{"formula": "C12H8S4", "sg": "P-1", "xc": "r2SCAN+rVV10", "upper limit of the phonon spectrum [cm-1]": 3183, "first moment of the normalized phonon density of states [cm-1]": 1015, "θ_D (from mean phonon frequency) [K]": 1946, "widest phononic band gap [cm-1]": 1561, "ZPE [meV per atom]": 188.7, "gravimetric heat capacity at constant volume (298 K) [kJ/(kg K)]": 0.883}
{"formula": "IrVO5", "sg": "C2/c", "xc": "r2SCAN", "remark": "may be too low, without LO-TO splitting", "upper limit of the phonon spectrum [cm-1]": 917}
{"formula": "Zr5NiSb3", "sg": "P63/mcm", "xc": "r2SCAN", "upper limit of the phonon spectrum [cm-1]": 269, "first moment of the normalized phonon density of states [cm-1]": 149, "θ_D (from mean phonon frequency) [K]": 286, "widest phononic band gap [cm-1]": 0, "ZPE [meV per atom]": 27.7, "gravimetric heat capacity at constant volume (298 K) [kJ/(kg K)]": 0.243}
{"formula": "LaYO3 (lanthanum yttrium oxide)", "sg": "P21/m", "xc": "r2SCAN", "upper limit of the phonon spectrum [cm-1]": 614, "ω_LO,max at Γ [cm-1]": 610, "first moment of the normalized phonon density of states [cm-1]": 292, "θ_D (from mean phonon frequency) [K]": 561, "widest phononic band gap [cm-1]": 16, "ZPE [meV per atom]": 54.4}
{"formula": "L12 VIr3", "xc": "r2SCAN", "upper limit of the phonon spectrum [cm-1]": 286, "first moment of the normalized phonon density of states [cm-1]": 161, "θ_D (from mean phonon frequency) [K]": 309, "widest phononic band gap [cm-1]": 0, "ZPE [meV per atom]": 29.9, "gravimetric heat capacity at constant volume (298 K) [kJ/(kg K)]": 0.151}
{"formula": "Ag2Cr3TaS8", "sg": "R-3m", "xc": "r2SCAN", "remark": "has imaginary modes; may be too low, without LO-TO splitting", "upper limit of the phonon spectrum [cm-1]": 401}
{"formula": "MgMoF6", "sg": "R-3", "xc": "r2SCAN+U", "upper limit of the phonon spectrum [cm-1]": 689, "ω_LO,max at Γ [cm-1]": 689, "first moment of the normalized phonon density of states [cm-1]": 292, "θ_D (from mean phonon frequency) [K]": 560, "widest phononic band gap [cm-1]": 30, "ZPE [meV per atom]": 54.3}
{"formula": "Gd3ScO6", "sg": "R-3", "xc": "r2SCAN", "upper limit of the phonon spectrum [cm-1]": 636, "first moment of the normalized phonon density of states [cm-1]": 308, "θ_D (from mean phonon frequency) [K]": 591, "widest phononic band gap [cm-1]": 19, "ZPE [meV per atom]": 57.3, "gravimetric heat capacity at constant volume (298 K) [kJ/(kg K)]": 0.332}
{"formula": "Ba3Nb5O15", "sg": "P4/mbm", "xc": "r2SCAN", "remark": "has imaginary modes; may be too low, without LO-TO splitting", "upper limit of the phonon spectrum [cm-1]": 864}
{"formula": "NdScO3", "sg": "Pnma", "xc": "r2SCAN", "upper limit of the phonon spectrum [cm-1]": 669, "first moment of the normalized phonon density of states [cm-1]": 325, "θ_D (from mean phonon frequency) [K]": 623, "widest phononic band gap [cm-1]": 59, "ZPE [meV per atom]": 60.4, "gravimetric heat capacity at constant volume (298 K) [kJ/(kg K)]": 0.420}
{"formula": "ordered ZnSn0.5Si0.5P2", "sg": "I-4", "xc": "r2SCAN", "upper limit of the phonon spectrum [cm-1]": 476, "ω_LO,max at Γ [cm-1]": 475, "first moment of the normalized phonon density of states [cm-1]": 253, "θ_D (from mean phonon frequency) [K]": 485, "widest phononic band gap [cm-1]": 66, "ZPE [meV per atom]": 47.0}
{"formula": "Zr5Ga2C3", "sg": "R-3m", "xc": "r2SCAN", "upper limit of the phonon spectrum [cm-1]": 626, "first moment of the normalized phonon density of states [cm-1]": 286, "θ_D (from mean phonon frequency) [K]": 548, "widest phononic band gap [cm-1]": 185, "ZPE [meV per atom]": 53.2, "gravimetric heat capacity at constant volume (298 K) [kJ/(kg K)]": 0.327}
{"formula": "La2HfO5", "sg": "Cmcm", "xc": "r2SCAN", "upper limit of the phonon spectrum [cm-1]": 719, "ω_LO,max at Γ [cm-1]": 719, "first moment of the normalized phonon density of states [cm-1]": 292, "θ_D (from mean phonon frequency) [K]": 560, "widest phononic band gap [cm-1]": 37, "ZPE [meV per atom]": 54.3}
{"formula": "Zr(SeO3)2 (zirconium selenite)", "sg": "P21/c", "xc": "r2SCAN", "upper limit of the phonon spectrum [cm-1]": 930, "first moment of the normalized phonon density of states [cm-1]": 361, "θ_D (from mean phonon frequency) [K]": 692, "widest phononic band gap [cm-1]": 149, "ZPE [meV per atom]": 67.1, "gravimetric heat capacity at constant volume (298 K) [kJ/(kg K)]": 0.492}
{"formula": "ZnSeO4 (zinc selenate)", "sg": "Cmcm", "xc": "r2SCAN", "upper limit of the phonon spectrum [cm-1]": 952, "ω_LO,max at Γ [cm-1]": 952, "first moment of the normalized phonon density of states [cm-1]": 389, "θ_D (from mean phonon frequency) [K]": 745, "widest phononic band gap [cm-1]": 235, "ZPE [meV per atom]": 72.3}
{"formula": "beta-cobalt sulfate", "xc": "r2SCAN+U", "upper limit of the phonon spectrum [cm-1]": 1235, "ω_LO,max at Γ [cm-1]": 1235, "first moment of the normalized phonon density of states [cm-1]": 497, "θ_D (from mean phonon frequency) [K]": 954, "widest phononic band gap [cm-1]": 263, "ZPE [meV per atom]": 92.5}